Computed values

formula & space group & theory & remark & result \\
\hline
bismuth ruthenium oxide (BiRu$_2$O$_5$) & Pnma & r2SCAN+rVV10 & - & maximum local magnetic moment 0.74 Bohr magnetons; μ$_{0M}$ 0.00 T; abs((N_↑ − N_↓)/(N_↑ + N_↓)) at E$_F$ 0.00 %; energy of the lowest non-ferromagnetic order relative to the ferromagnetic state -44 meV per magnetic atom \\
MoOBr$_3$ (molybdenum oxytribromide) & P4$_2$nm & r2SCAN+U+rVV10 & the magnetic order is undecided & maximum local magnetic moment 0.45 Bohr magnetons; μ$_{0M}$ 0.09 T; energy of the lowest non-ferromagnetic order relative to the ferromagnetic state 0.0 meV per magnetic atom \\
La2CuSiN4 & P1 & r2SCAN & - & maximum local magnetic moment 0.18 Bohr magnetons; μ$_{0M}$ 0.00 T; abs((N_↑ − N_↓)/(N_↑ + N_↓)) at E$_F$ 0.00 % \\
orthorhombic strontium molybdate(IV) & - & r2SCAN & - & maximum local magnetic moment 0.80 Bohr magnetons; μ$_{0M}$ 0.00 T; energy of the lowest non-ferromagnetic order relative to the ferromagnetic state -109 meV per magnetic atom \\
CaLuV2O6 & P21, No. 4 & r2SCAN+U & the magnetic order is undecided & maximum local magnetic moment 1.39 Bohr magnetons; μ$_{0M}$ 0.32 T; energy of the lowest non-ferromagnetic order relative to the ferromagnetic state 1 meV per magnetic atom \\
lithium copper manganese oxide (Li$_3$CuMn$_8$O$_{16}$) & Pmm2 & r2SCAN+U & the magnetic order is undecided & maximum local magnetic moment 3.43 Bohr magnetons; μ$_{0M}$ 0.82 T; energy of the lowest non-ferromagnetic order relative to the ferromagnetic state -2 meV per magnetic atom \\
dysprosium zirconium nitride (DyZr$_3$N$_2$) & P6$_3$/mmc & r2SCAN & 4f moments left out & maximum local magnetic moment 0.28 Bohr magnetons; μ$_{0M}$ 0.00 T; abs((N_↑ − N_↓)/(N_↑ + N_↓)) at E$_F$ 0.00 %; energy of the lowest non-ferromagnetic order relative to the ferromagnetic state -4.7 meV per magnetic atom \\
Cs(O$_2$)$_2$Cl & Cm & r2SCAN & - & maximum local magnetic moment 0.57 Bohr magnetons; μ$_{0M}$ 0.00 T; energy of the lowest non-ferromagnetic order relative to the ferromagnetic state -2 meV per magnetic atom \\